With r²SCAN+rVV10, we obtain for the reaction [C4H9S]* + AlCl3 → Cl* + [C4H9S]AlCl2* at a full inhibitor layer of butanethiol (bound by BuSH → C4H9S* + ½ H2; 5.9 per nm²), less one molecule per cell, on bare (110) face of molybdenum (1.54 nm² cell) a net Bader charge of the reacting Mo atom at the TS of 0.16 e, a net Bader charge of the reacting S atom at the TS of -0.67 e, a net Bader charge of the reacting Al atom at the TS of 1.62 e and a net Bader charge of the reacting Cl atom at the TS of -0.79 e.